DFT results

AgHgZn (I4mm)
functional: r2SCAN+rVV10, from the Fermi surface
average Drude plasma frequency: 8.10 eV

LuZr2NbO8 (C2)
functional: r²SCAN
ΔH<sub>f</sub>: -3.56 eV per atom

Be<sub>2</sub>Si<sub>5</sub>N<sub>8</sub> (Pmn2<sub>1</sub>)
functional: r²SCAN
K<sub>0</sub>: 217 GPa

CrUTiO<sub>6</sub> (P312)
functional: r²SCAN
shear modulus: 77 GPa
modulus of elasticity in tension: 206 GPa